Simulation summary

The Se–Ge complex (Se(Si)–Ge(Si)) in diamond cubic elemental silicon (space group No. 227) (charge 0, atom: Se with 3 Si at 2.49 to 2.53 Å and 1 Ge at 2.68 Å, part of the defect) was studied in r2SCAN ΔSCF (remark: such values missed their lab check, which had only other elements; one k-point can split like atoms by about 0.3 eV), where its initial-state contribution to the Se 3d core-level shift relative to substitutional Se on the Si site in charge state 0 equals -0.08 eV.